We ran r2SCAN ΔSCF on r2SCAN+rVV10 geometries on a C atom (in C2H5S; bonded to 2 H, C and S) of reacted EtSH (split into C2H5S (on Ga) and H (on N)) on pristine GaN (10-10) facet (surface concentration Γ = 1.01 nm⁻²) (remark: not checked against measurements; other products may be lower) and found that its core-level C 1s binding-energy shift (relative to C bonded to 2 H, C and S in gaseous EtSH) is -1.75 eV, its initial-state part of the C 1s shift (relative to C bonded to 2 H, C and S in gaseous EtSH) is -0.13 eV and its final-state (screening) part of the C 1s shift (relative to C bonded to 2 H, C and S in gaseous EtSH) is -1.62 eV.